- bare Ni(111) surface, ordered monolayer of the phosphonic acid C12H27O3P (R-PO(OH)2 → RPO3H* + ½ H2, R = dodecyl), 4.81 molecules per nm², 1 per cell: rev-vdW-DF2 (remark: not checked against measurements; uncertain by about 0.2 μB) ΔM_spin of the FM slab upon adsorption 0.2 μB per molecule